DFT results

Mg$_{4}$As$_{3}$ (I$\bar{4}$3d), Mg$_{i}^{0}$ defect, 56-site supercell by HSE06 → density of states within about 0.4 eV of the Fermi level 0.243 states/eV per atom
Sn$_{5}$Te$_{6}$ (C2/m), I$_{Te}$ defect (site 1 of 2), substituted fraction x = 1/18 by r2SCAN → density of states within about 0.4 eV of the Fermi level 0.444 states/eV per atom